At the r²SCAN level, ZrLi2Se3 (C2/m) shows a distance to the next valence band of 0.00 eV. According to r²SCAN+rVV10, Bi2MgCaK2 (P-4m2) has a distance to the next valence band of 0.00 eV. At the r²SCAN level, AgBi2RhO6 (R3) shows a distance to the next valence band of 0.33 eV. According to r²SCAN, PbRb2P2O7 (C2/c) has a distance to the next valence band of 0.05 eV. According to r²SCAN+rVV10, GaCs2BSe4 (C2) has a distance to the next valence band of 0.22 eV. At the r²SCAN level, VAgTeO6 (P-31c) shows a distance to the next valence band of 0.22 eV. According to r²SCAN, Sn5Pt5Nb4 (I-4) has a distance to the next valence band of 0.09 eV. According to r²SCAN+rVV10, BaRe2O8 (barium perrhenate) (P-3m1) has a distance to the next valence band of 0.00 eV.